{"formula": "SrSnO3", "sg": "Pm-3m", "case": "on the lattice of SrRuO3", "xc": "DFT-PBE", "average nearest-neighbor distance [Å]": 2.148, "⟨d_NN⟩ (Sn site, 6-fold coordination) [Å]": 1.984}
{"formula": "ordered Sn0.5Ge0.5", "sg": "Imm2", "case": "+2% biaxial (010) strain at constant perpendicular cell length", "xc": "DFT-r2SCAN", "average nearest-neighbor distance [Å]": 2.656, "shortest center-to-vertex distance in the Ge coordination polyhedron [Å]": 2.572, "maximum first-shell bond length around germanium [Å]": 2.694}
{"formula": "intermetallic Fe2Pt3Ni3", "sg": "P4mm", "case": "+2% biaxial (001) strain at constant perpendicular cell length", "xc": "DFT-PBEsol", "average nearest-neighbor distance [Å]": 2.548, "shortest center-to-vertex distance in the Ni coordination polyhedron [Å]": 2.487, "maximum first-shell bond length around nickel [Å]": 2.701}
{"formula": "GeSi4C5", "sg": "P3m1", "case": "on the lattice of SnSi4C5", "xc": "DFT-PBEsol", "average nearest-neighbor distance [Å]": 1.938, "⟨d_NN⟩ (Ge site, 4-fold coordination) [Å]": 1.989}